First-principles data

- RhCo2NiAl4 (R-3m), Pb substituting for Al (8-fold site), 25% Pb: PBEsol DOS near EF (about ±0.4 eV) 0.612 states/eV per atom, net spin magnetization integrated over the cell 0.000 μ_B, max. atomic spin moment ms 0.000 μ_B, spin polarisation near the Fermi level -11.35 %
- triclinic TiNb4WC4 (P-1, triclinic), substitutional hafnium on the titanium site, 1/4 substitution: HSEsol DOS near EF (about ±0.4 eV) 0.319 states/eV per atom
- rhombohedral Fe2CoPd3Ni2 (R3m, rhombohedral): MGGAC DOS near EF (about ±0.4 eV) 0.899 states/eV per atom, spin polarisation near the Fermi level -64.47 %, max. atomic spin moment ms 3.110 μ_B
- Sb4AsTe7 (P-3m1): rev-vdW-DF2 DOS near EF (about ±0.4 eV) 0.378 states/eV per atom